Calculated properties

Within r2SCAN, an O atom (bonded to 1 In, 2 Ga and 1 Zn; 3.18 Å from the defect) at an O vacancy holding one H (charge -1; as H on metal; the missing O was bonded to 2 In and 1 Zn; nearest metals In at 2.0 Å, In at 2.1 Å, Zn at 2.4 Å, Ga at 2.8 Å and Ga at 2.9 Å) in amorphous InGaZnO$_{4}$ (remark: not checked against measurements; a learned potential made the glass; metals trap two of the electrons, and in HSE06 such forms are almost never as stable as charge +1; without the cell's charged background, about 0.2 eV higher per unit of positive charge; with the core hole its sign may differ) is found to have an O 1s binding energy shift without final-state effects, relative to the O average in the defect-free film of 0.00 eV and an initial-state O 1s core-level binding energy shift relative to the same atom in the defect-free structure of -0.26 eV.